First-principles data

zincblende GaAs [F-43m], Li_Ga, charge state -2, free-carrier scattering neglected by r2SCAN + T-matrix and Boltzmann transport (remark: this method missed its lab check on dopants that give free carriers; the defect's scattering is probably a little low; the change in the bonds probably reaches beyond the atoms calculated) => number density of defects degrading the 300 K lattice thermal conductivity by 10% 1.1e+19 cm^-3, number density of defects degrading the 300 K lattice thermal conductivity by 50% 1.4e+20 cm^-3
beta-SiC, Te_C, charge state +1, 1 unpaired electron, free-carrier scattering neglected by PBEsol (partly with r2SCAN force constants) + T-matrix and Boltzmann transport (remark: the same calculation in r2SCAN missed its lab check on dopants that give free carriers; the defect's scattering is probably a little low; leaves out scattering by the defect's spin or reorientation; may not be converged in the phonon mesh) => number density of defects degrading the 300 K lattice thermal conductivity by 10% 1.5e+18 cm^-3, number density of defects degrading the 300 K lattice thermal conductivity by 50% 3.9e+19 cm^-3
zincblende InP [F-43m], Nb_In, charge q = 0, 2S = 2 by PBEsol (partly with r2SCAN force constants) + T-matrix and Boltzmann transport (remark: the same calculation in r2SCAN missed its lab check; leaves out scattering by the defect's spin or reorientation; from a small supercell, whose images affect the defect strongly) => number density of defects degrading the 300 K lattice thermal conductivity by 10% 1e+19 cm^-3, number density of defects degrading the 300 K lattice thermal conductivity by 50% 1.6e+20 cm^-3
wurtzite GaN [P6_3mc], Ag_Ga, q = -2, w/o free-carrier scattering, directional avg. by HSE06 (partly with r2SCAN force constants) + T-matrix and Boltzmann transport (remark: the same calculation in r2SCAN missed its lab check on dopants that give free carriers; the defect's scattering is probably a little low) => number density of defects degrading the 300 K lattice thermal conductivity by 10% 3.1e+18 cm^-3, number density of defects degrading the 300 K lattice thermal conductivity by 50% 5.6e+19 cm^-3
wurtzite AlN [P63mc], Sb on Al's site, charge -2, no free-carrier scattering, averaged over directions by r2SCAN + T-matrix and Boltzmann transport (remark: this method missed its lab check on dopants that give free carriers; the defect's scattering is probably a little low) => number density of defects degrading the 300 K lattice thermal conductivity by 10% 1.3e+18 cm^-3, number density of defects degrading the 300 K lattice thermal conductivity by 50% 2e+19 cm^-3
zincblende AlAs [F-43m], C_As, charge state -1, free-carrier scattering neglected by r2SCAN + T-matrix and Boltzmann transport (remark: this method missed its lab check on dopants that give free carriers; the defect's scattering is probably a little low) => number density of defects degrading the 300 K lattice thermal conductivity by 10% 5.4e+18 cm^-3, number density of defects degrading the 300 K lattice thermal conductivity by 50% 8.4e+19 cm^-3
zincblende GeSi, Sn_Si, ordered structure, neutral charge state by HSE06 (partly with r2SCAN force constants) + T-matrix and Boltzmann transport (remark: the same calculation in r2SCAN missed its lab check; the real, disordered material conducts heat much less well) => number density of defects degrading the 300 K lattice thermal conductivity by 10% 2.3e+18 cm^-3, number density of defects degrading the 300 K lattice thermal conductivity by 50% 5.7e+19 cm^-3
Si-I, Er_Si, charge state -1, off-center Er, free-carrier scattering neglected by r2SCAN + T-matrix and Boltzmann transport (remark: this method missed its lab check on dopants that give free carriers; rough, as an atom is too loosely held to be harmonic) => number density of defects degrading the 300 K lattice thermal conductivity by 10% 3.6e+17 cm^-3, number density of defects degrading the 300 K lattice thermal conductivity by 50% 1.6e+19 cm^-3
ZnInGaO4 [R3m], Ti_In, modeled as ordered, net charge +1 per defect, ignoring phonon scattering by free carriers, mean over all directions by HSE06 (partly with r2SCAN force constants) + T-matrix and Boltzmann transport (remark: the same calculation in r2SCAN missed its lab check on dopants that give free carriers; the defect's scattering is probably a little low; the change in the bonds probably reaches beyond the atoms calculated; the real, disordered material conducts heat much less well) => number density of defects degrading the 300 K lattice thermal conductivity by 10% 8.1e+19 cm^-3
corundum (Al2O3), Re_Al, orientation-averaged, defect charge +1, spin moment 3 μB, neglecting scattering by free electrons and holes by r2SCAN + T-matrix and Boltzmann transport (remark: this method missed its lab check on dopants that give free carriers; the defect's scattering is probably a little low; leaves out scattering by the defect's spin or reorientation; may not be converged in the phonon mesh) => number density of defects degrading the 300 K lattice thermal conductivity by 10% 1.3e+19 cm^-3, number density of defects degrading the 300 K lattice thermal conductivity by 50% 2.4e+20 cm^-3
diamond (C), Mo_i, neutral charge state by r2SCAN + T-matrix and Boltzmann transport (remark: this method missed its lab check) => number density of defects degrading the 300 K lattice thermal conductivity by 10% 8.8e+17 cm^-3, number density of defects degrading the 300 K lattice thermal conductivity by 50% 1.3e+19 cm^-3
Ge-I, Cu_i, charge state +1, free-carrier scattering neglected by r2SCAN + T-matrix and Boltzmann transport (remark: this method missed its lab check on dopants that give free carriers; rough, as an atom is too loosely held to be harmonic) => number density of defects degrading the 300 K lattice thermal conductivity by 10% 2.2e+19 cm^-3, number density of defects degrading the 300 K lattice thermal conductivity by 50% 3.9e+20 cm^-3
cubic BAs [F-43m], Ti_B, charge-neutral, 1 unpaired spin, Ti relaxed off-center to an interstitial-like position next to a vacancy by PBEsol (partly with r2SCAN force constants) + T-matrix and Boltzmann transport (remark: the same calculation in r2SCAN missed its lab check; leaves out scattering by the defect's spin or reorientation; rough, as its electronic state depends on the k-points; sensitive to a small gap between the defect's levels) => number density of defects degrading the 300 K lattice thermal conductivity by 10% 2.3e+17 cm^-3, number density of defects degrading the 300 K lattice thermal conductivity by 50% 2.3e+18 cm^-3
cubic In2O3, C_In, In site of point symmetry C2, +1 charge state, C displaced on relaxation to an interstitial-like position next to the vacated site, excluding scattering by free carriers by r2SCAN + T-matrix and Boltzmann transport (remark: this method missed its lab check on dopants that give free carriers; the defect's scattering is probably a little low; rough, as an atom is too loosely held to be harmonic) => number density of defects degrading the 300 K lattice thermal conductivity by 10% 1.6e+19 cm^-3, number density of defects degrading the 300 K lattice thermal conductivity by 50% 2.8e+20 cm^-3
BN [F-43m], Sn_B, charge state +1, free-carrier scattering neglected by PBEsol (partly with r2SCAN force constants) + T-matrix and Boltzmann transport (remark: the same calculation in r2SCAN missed its lab check on dopants that give free carriers; the defect's scattering is probably a little low; from a small supercell, whose images affect the defect strongly) => number density of defects degrading the 300 K lattice thermal conductivity by 10% 2.5e+18 cm^-3, number density of defects degrading the 300 K lattice thermal conductivity by 50% 4.8e+19 cm^-3
periclase (MgO), Mn_Mg, +2 charge state with 3 unpaired e⁻, excluding scattering by free carriers by HSE06 (partly with r2SCAN force constants) + T-matrix and Boltzmann transport (remark: the same calculation in r2SCAN missed its lab check on dopants that give free carriers; the defect's scattering is probably a little low; leaves out scattering by the defect's spin or reorientation) => number density of defects degrading the 300 K lattice thermal conductivity by 10% 4.9e+19 cm^-3, number density of defects degrading the 300 K lattice thermal conductivity by 50% 9.2e+20 cm^-3